First-principles data

1. amorphous HfO₂/amorphous In₃GaZn₂O₈ heterostructure, added Al atom (bonded to 5 O at 1.77 to 2.06 Å; 2.1 Å into the amorphous HfO2 from the interface) at an O vacancy with 2 Al in place of 2 Hf beside it (charge 0; 1.1 Å into the amorphous HfO2 from the interface) in a stack: HSE06 ΔSCF (remark: atoms' shifts narrowly missed their lab check; one small model of the interface; includes a wider rearrangement of the stack; atoms move off their sites) core-level Al 2p binding energy (on a scale that puts the mean O 1s line of the amorphous HfO2 at 531 eV, calibrated to one measured line of each element) 74.47 eV